Simulation summary

## tetragonal SrMg5Sn3 (P4/mmm), element: Sr
PBEsol, harmonic results
root-mean-square displacement of Sr along one axis at 298 K by PBEsol: 0.138 Å